According to r²SCAN, one excess Ge atom in organosilicate low-k dielectric (SiCOH) with 1/4 of bridges as CH2 (mean of per-cell minimum-energy sites) (remark: not checked against measurements; the glass is a bond-switching model) has a transition level above valence band (+2/+1) of 0.95 eV and a transition level above valence band (+1/0) of 1.44 eV.
At the HSE06 level, a Ce-for-Si substitution in GeSi3 (P-4m2, No. 115) (ordered alloy, Wyckoff position 2g with 2 Si and 2 Ge neighbors at an average distance of 2.38 Å) (remark: less sure for a partly filled d or f shell; a charge may not be stable; this method missed its lab check) shows a transition level above valence band (+1/0) of 0.43 eV, a transition level below conduction band (+1/0) of 0.48 eV, a transition level above valence band (0/-1) of 0.50 eV and a transition level below conduction band (0/-1) of 0.41 eV.